Ca2ZnAuN (calcium zinc gold nitride) (No. 123) by HSE06 -> D(E) averaged from about 0.2 eV below to about 0.2 eV above EF 0.470 states/eV per atom, VRH shear modulus G 35.42 GPa, aggregate Young's modulus Y (VRH) 89.98 GPa, elastic modulus C11 115.5 GPa, elastic modulus C12 27.42 GPa, elastic modulus C13 45.26 GPa
intermetallic Ni4Zn3Al (No. 139) by HSE03 -> D(E) averaged from about 0.2 eV below to about 0.2 eV above EF 0.301 states/eV per atom
Ga2BiAs (gallium bismuth arsenide) (No. 160) by r²SCAN -> D(E) averaged from about 0.2 eV below to about 0.2 eV above EF 0.070 states/eV per atom
Hf2OSe (P63/mmc) by PBEsol -> D(E) averaged from about 0.2 eV below to about 0.2 eV above EF 0.335 states/eV per atom, VRH shear modulus G 74.64 GPa, aggregate Young's modulus Y (VRH) 194.9 GPa, elastic modulus C11 257.5 GPa, elastic modulus C12 86.79 GPa, elastic modulus C13 146.4 GPa
ordered Hf0.5Ti0.5B2 (No. 191) by revTPSS -> D(E) averaged from about 0.2 eV below to about 0.2 eV above EF 0.133 states/eV per atom
bcc K by LDA -> D(E) averaged from about 0.2 eV below to about 0.2 eV above EF 0.770 states/eV per atom, mean Fermi velocity ⟨vF⟩ 8.167 10⁵ m/s, direction-averaged ωp 4.105 eV, direction-averaged ρλ 22.92 10⁻¹⁶ Ω m²; vs measured: plasma energy = 3.94 eV (from optical plasma edge, core polarisation neglected)
intermetallic ZrCd2 (No. 70) by PBEsol -> D(E) averaged from about 0.2 eV below to about 0.2 eV above EF 0.801 states/eV per atom, direction-averaged ωp 3.433 eV, direction-averaged ρλ 16.41 10⁻¹⁶ Ω m²
intermetallic Mg3Ru2Ag (No. 123) by AM05 -> D(E) averaged from about 0.2 eV below to about 0.2 eV above EF 0.919 states/eV per atom, spin polarization near the Fermi level -7.50 %, largest local magnetic moment (spin contribution) 0.627 μ_B
intermetallic TaWRu4Pt2 (No. 139) by r2SCAN+rVV10 -> D(E) averaged from about 0.2 eV below to about 0.2 eV above EF 0.508 states/eV per atom
La3YO (Pm-3m), at 0.5 GPa by r2SCAN+SOC -> D(E) averaged from about 0.2 eV below to about 0.2 eV above EF 0.785 states/eV per atom
Hf2CoP (hafnium cobalt phosphide) (No. 38) by HISS -> D(E) averaged from about 0.2 eV below to about 0.2 eV above EF 0.608 states/eV per atom, mean Fermi velocity ⟨vF⟩ 3.511 10⁵ m/s
ordered NaGaS0.5Se1.5 (No. 160) by rVV10 -> D(E) averaged from about 0.2 eV below to about 0.2 eV above EF 0.986 states/eV per atom
InAlBi2 (Pmmn) by LDA -> D(E) averaged from about 0.2 eV below to about 0.2 eV above EF 0.412 states/eV per atom
intermetallic ScCu4In (No. 216), uniaxial strain ∥ [001]: +2.4% by PBEsol -> D(E) averaged from about 0.2 eV below to about 0.2 eV above EF 0.114 states/eV per atom, elastic strain energy 3.611 meV per atom, uniaxial stress (+ tensile, − compressive) 3.371 GPa
intermetallic W2AlRh (No. 25) by r2SCAN+SOC -> D(E) averaged from about 0.2 eV below to about 0.2 eV above EF 0.488 states/eV per atom, mean Fermi velocity ⟨vF⟩ 4.140 10⁵ m/s
intermetallic TaPd5 (No. 65), biaxially strained by +2.4% in the (010) plane, cell otherwise fixed by HSE12s+SOC -> D(E) averaged from about 0.2 eV below to about 0.2 eV above EF 0.378 states/eV per atom, elastic strain energy 21.43 meV per atom, direction-averaged in-plane stress σip (positive for tension) 8.819 GPa
1T-TaSe2, uniaxial strain ∥ [1-100]: -1% by PBEsol -> D(E) averaged from about 0.2 eV below to about 0.2 eV above EF 0.518 states/eV per atom, mean Fermi velocity ⟨vF⟩ 5.275 10⁵ m/s
ScCu3 (P63/mmc) by HSE06 -> D(E) averaged from about 0.2 eV below to about 0.2 eV above EF 0.448 states/eV per atom
VMo (Imma), on the lattice of NbMo by LDA -> D(E) averaged from about 0.2 eV below to about 0.2 eV above EF 0.933 states/eV per atom, mean Fermi velocity ⟨vF⟩ 3.940 10⁵ m/s
rock-salt HfN, uniaxial strain ∥ [111]: -1.2% by PBEsol -> D(E) averaged from about 0.2 eV below to about 0.2 eV above EF 0.292 states/eV per atom, mean Fermi velocity ⟨vF⟩ 11.10 10⁵ m/s, elastic strain energy 1.856 meV per atom, uniaxial stress (+ tensile, − compressive) -4.226 GPa
TiCuPt (P63/mmc) by optB88-vdW -> D(E) averaged from about 0.2 eV below to about 0.2 eV above EF 0.767 states/eV per atom
intermetallic Fe5Ga (No. 65), +0.8% (001) biaxial strain by PBEsol -> D(E) averaged from about 0.2 eV below to about 0.2 eV above EF 0.898 states/eV per atom, spin polarization near the Fermi level -12.32 %, largest local magnetic moment (spin contribution) 2.344 μ_B, elastic strain energy 0.760 meV per atom, direction-averaged in-plane stress σip (positive for tension) 1.106 GPa
ScTaTi2P2 (scandium tantalum titanium phosphide) (No. 107) by WC -> D(E) averaged from about 0.2 eV below to about 0.2 eV above EF 0.507 states/eV per atom
In7Sb2 (P-31m) by HSE06 (remark: doubtful) -> D(E) averaged from about 0.2 eV below to about 0.2 eV above EF 0.418 states/eV per atom